compound & symmetry & case & method & remark & result & observed \\
\hline
monoclinic Zn2CdTe3 & Cc & +0.75% biaxial strain in the (001) plane & r²SCAN & without LO-TO splitting & highest Γ-point phonon frequency 175 1/cm & - \\
Fe3NiB2 & Fmm2 & - & GGA-PBEsol & - & N(E) within ~0.2 eV of E_F 0.748 states/eV per atom; spin polarization around the Fermi energy -18.82 %; arithmetic mean of the Voigt and Reuss shear moduli 130.3 GPa; polycrystalline Young's modulus (Hill) 334.9 GPa; largest on-site spin moment 1.976 μ_B; Hill-averaged Poisson ratio 0.286 & - \\
monoclinic BiLuSr2O6 & C2/m & - & r²SCAN & - & softest optical mode frequency at q = 0 (negative if unstable) 73.88 1/cm; mean high-frequency relative permittivity 4.358; mean long-wavelength refractive index 2.088 & - \\
tetragonal ZnCdMg2Se4 & I-42m & - & GGA-PBEsol & - & softest optical mode frequency at q = 0 (negative if unstable) 59.53 1/cm; mean high-frequency relative permittivity 5.984; average lattice thermal conductivity at 300 K 6.466 W/m-K; phonon thermal conductivity perpendicular to the c-axis at 300 K 6.864 W/m-K; average κ_L at 300 K (isotopically pure) 6.663 W/m-K; mean long-wavelength refractive index 2.446 & - \\
monoclinic PtV4 & C2/m & - & MACE-MPA-0 (machine-learned potential) & - & bulk modulus K 211 GPa & - \\
rhombohedral zirconium diselenide (ZrSe2) & R-3m & on the lattice of ZrS2 & rVV10 & without LO-TO splitting & highest Γ-point phonon frequency 266 1/cm & - \\
W2AgRh & Pmm2 & - & LDA & - & N(E) within ~0.2 eV of E_F 0.670 states/eV per atom; avg. Fermi velocity v_F 4.146 10⁵ m/s & - \\
monoclinic Cd2MgAsClI2 & Pm & - & HSE & - & conduction-band effective mass 0.24 m₀ & - \\
cubic Zn5Sr & F-43m & - & HSE & doubtful & N(E) within ~0.2 eV of E_F 0.507 states/eV per atom & - \\
rhombohedral Ga2Mg3O6 & R3m & -0.8% biaxial strain in the (0001) plane & HSE & - & calculated smallest valence-to-conduction band gap at the same k-point 4.507 eV & - \\
SnSi3O8 & Cmmm & on the lattice of GeSi3O8 & r²SCAN & - & nearest-neighbor distance averaged over all atoms 1.765 Å; average of the 6 shortest interatomic distances from the Sn site 1.951 Å & - \\
Ga3Al2P5 & Imm2 & on the lattice of Ga3Al2As5 & GW (G₀W₀@r2SCAN) & - & calculated VBM–CBM gap 2.44 eV & - \\
ScMo5 & C2/m & -1.5% biaxial strain in the (001) plane & WC & - & mean atomic volume 15.7 Å³/atom & - \\
orthorhombic Mg3PbSeTe3 & Pmm2 & - & r2SCAN+rVV10 & - & conduction-band effective mass 0.46 m₀ & - \\
Mg5S4Te & I-4m2 & +2% biaxial strain in the (001) plane & SG4 & - & softest optical mode frequency at q = 0 (negative if unstable) 48.55 1/cm; mean high-frequency relative permittivity 4.605; mean long-wavelength refractive index 2.146; optical anisotropy Δn (n_e − n_o) -0.001 & - \\
tetragonal germanium oxide (GeO2) & I-4 & - & HSE & - & calculated smallest valence-to-conduction band gap at the same k-point 5.775 eV & GeO2 (rutile, P42/mnm): band gap 4.68 eV \\